Simulation summary

Compound	Space group	System	Functional	Remark	Result	experiment
(100)-oriented PtNiGeSi surface	Pmn2_1	3.5 Å thin film	r2SCAN	doubtful: it includes the strain energy of another functional's geometry	γ_surf 1.2 J/m²	-
CoAgAl2	P4/mmm	neutral Al_{Co} defect, -2.4% biaxial strain in the (001) plane of the ordered structure, 32-atom supercell	PBEsol	doubtful	net spin magnetisation per cell 1.289 Bohr magnetons	-
(11-20)-oriented MgCd2O3 surface	P3m1	5.2 Å thin film	PBE	-	electron affinity χ 4.2 eV	-
1T-tin(IV) sulfide	-	two-dimensional crystal, N = 4 layers	PBE+D3	-	electron affinity χ 5.6 eV	SnS2 (P-3m1): electron affinity = 4.16 eV (single crystal, 300 K, slight surface contamination, possible band bending, XPS and IPES)
BiSbSeTe2	R3m	two-dimensional crystal, 1 ML	PBE+D3(BJ)	-	ΔHf -0.2 eV per atom	-
(010)-oriented HfZrTiN3 surface	Imm2	4.4 Å thin film	PBEsol	-	E_vac − EF 2.7 eV	-
ordered GaP0.5Sb0.5	C2	-	PBE	-	Voigt–Reuss–Hill shear modulus 35.74 GPa; polycrystalline Young's modulus (Hill) 88.39 GPa; Poisson's ratio (Hill) 0.236; polycrystalline longitudinal sound velocity 4.637 km s⁻¹; vt (polycrystal) 2.724 km s⁻¹; ΘD (elastic) 306.7 K	-
Mg7ZnO8	Cmmm	Au substituting for Mg (site 3 of 3), 7.14% Au	PBE0@PBE	doubtful	computed maximum bandgap in the neighbourhood of the Fermi energy 2.765 eV	-
scandium monosulphide	-	(110) thin film, around 9 angstroms thick, outermost scandium swapped out for indium	rVV10	-	average DOS within approximately ±0.2 eV of the Fermi level 0.356 states/eV per atom	-
SnMoO5	Pmc2_1	-	PBEsol	-	cell volume per atom 16 A^3/atom	-
ordered Sr0.5Ca0.5TiO3	I-42m	neutral Vac_{Ca} defect, 40-atom supercell, elemental reference states	r2SCAN	doubtful: it includes the strain energy of another functional's geometry	formation enthalpy 9.6 eV	-
(11-20)-oriented ordered ZnS0.25Se0.5Te0.25 surface	P3m1	8.0 Å thin film	HSE06@PBE	-	electron affinity χ 3.2 eV	-
2H-vanadium(IV) sulfide	-	two-dimensional crystal, N = 4 layers	PBE+D3(BJ)	-	net spin moment 0.3 μB/atom	-
PbZnSeTe	R3m	two-dimensional crystal, N = 4 layers	PBE+D3(BJ)	doubtful	valence band maximum below the vacuum level 5.0 eV	-
RuRh	C2/m	-	PBE	-	average DOS within approximately ±0.2 eV of the Fermi level 1.191 states/eV per atom; average vF 4.963 10⁵ m/s	-
Na2H	P-3m1	neutral H interstitial, 27-atom cell	rSCAN	-	average DOS within approximately ±0.4 eV of the Fermi level 0.168 states/eV per atom	-
zirconium monogermanide	P6_3/mmc	-	PBEsol	-	average DOS within approximately ±0.2 eV of the Fermi level 0.364 states/eV per atom; average vF 4.346 10⁵ m/s	-
HfZr2S2Se2Te2	C2	-	r2SCAN+rVV10	doubtful: it includes the strain energy of another functional's geometry	ΔE_mix vs. C2 Hf3S2Se2Te2 and C2 Zr3S2Se2Te2 0.779 meV per atom	-
α-MgH2	P42/mnm	-	PET-MAD-S 1.6+D3(BJ) (machine-learned potential)	-	ΔHf -0.3 eV per atom	formation enthalpy = -75.31 kJ/mol, or -0.2602 eV/atom
Pt4Te5S3	-	sheet	PBE	-	mean NN distance 2.525 Å; vertical height h between the lowest and highest atoms 3.069 Å; lattice parameter a 7.670 Å; cell length b 13.24 Å; mean Te–neighbor distance (3 nearest neighbors) 2.684 Å; mean S–neighbor distance (3 nearest neighbors) 2.444 Å	-
(10-10)-oriented ruthenium metal surface	-	11.7 Å thin film	PBEsol	-	average DOS within approximately ±0.2 eV of the Fermi level 1.144 states/eV per atom	-
B2 caesium hydride	-	neutral Cs_{i} defect, Cs-rich limit, 32-atom supercell	MACE-MPA-0 (machine-learned potential)	-	formation enthalpy 2.7 eV	-
(11-20)-oriented CuInPI surface	R3m	14.5 Å thin film	PBEsol	-	valence band maximum below the vacuum level 4.7 eV	-
(11-20)-oriented Mg2Sn2As3 surface	R3m	8.1 Å thin film	r2SCAN	-	electron affinity χ 4.1 eV	-